Computed values

α-cristobalite SiO2(101) slab bearing 4.9 single silanols (≡Si-OH) per square nanometer of surface, band of the bend of OH bonded to Hf and Si (one mode per cell) at the reacting site before the step O-HfCl3* + H2O → O-HfCl2(OH)* + HCl (earlier: HfCl4 binds at O-H and loses Cl as HCl), A_cell = 1.6 nm²; DFT (PBEsol) (remark: such values missed their lab check in r2SCAN+rVV10); harmonic frequency: 1152 cm⁻¹
clean Si(111)-2×2 with adatoms, band of the bend of SiH bonded to three Si (2 modes per cell) at the reacting site after the step GeH4(g) → GeH3* + H* (at an adatom and the nearest rest atom (bare Si and bare Si)), 1.5 nm² cell; rev-vdW-DF2 (remark: the product may have lower forms); intensity-weighted centroid of the harmonic frequencies: 603 cm⁻¹
NH2/NH-terminated β-Si3N4(0001) (6.0 NH2 nm⁻², 6.0 NH nm⁻²), band of the N-H stretch of hydrogen-bonded NH bonded to two Si (the higher in wavenumber of 2 such; one mode per cell) at the reacting site after the step N-H* + Si(nPr)Cl3 → N-Si(nPr)Cl2* + HCl, A_cell = 1.5 nm²; DFT (PBEsol) (remark: such values missed their lab check in r2SCAN+rVV10; the product may have lower forms); harmonic frequency: 3083 cm⁻¹
hydroxylated m-HfO2(-111) with 2.3 terminal and 2.3 bridging OH groups per nm², band of the skeletal bend at C bonded to C and three F (mixed with the skeletal bend at C bonded to C and two O; the highest in wavenumber of 4 such; one mode per cell) at the reacting site after the step OH* + CF3COOH → O2CCF3* + H2O, A_cell = 1.3 nm²; DFT (PBEsol) (remark: such values missed their lab check in r2SCAN+rVV10; the product may have lower forms); harmonic frequency: 703 cm⁻¹